Simulation summary

cubic aluminum nitride (AlN) (space group F4̄3m), (110) surface plane, 20.1 Å thick layer / r2SCAN / electron affinity: 2.5 eV [measured: AlN (wurtzite, P63mc): electron affinity = 1.9 eV (298 K)]
tetragonal TiZrSr₂O₆(100) surface (space group I4/m), 8.5 Å thick layer / r2SCAN / electron affinity: 2.9 eV
Pb2SnS2Se (space group P3m1), (11-20) surface, 4.3 Å film / LDA / electron affinity: 3.6 eV
wolframite-type indium niobate(001) surface, 10.4 Å thick layer / PW91 / electron affinity: 4.4 eV
monoclinic BiSbTe₃ (space group C2/m), freestanding sheet, number of layers: 1 / PBE+D3 / electron affinity: 4.3 eV
ZnP2 (space group P41212), (001) surface, 4.6 Å film / HSE06@PBE / electron affinity: 3.2 eV
trigonal GaInSb₂(112̄0) surface (space group P3m1), 8.9 Å thick layer / HSEsol / electron affinity: 3.7 eV
In4Se3S (space group C2/m), sheet, 1 layer / HSE06@PBE (remark: doubtful) / electron affinity: 4.1 eV